Computed values

When Ag4Cd2SiGeS8 [Pm] is calculated with r²SCAN, the mh* (harmonic average over directions) is 1.000 m0.

We ran r²SCAN on Cu2ZnVS4 [I-42m, no. 121] and found that its volume is 18.4 Å3/atom.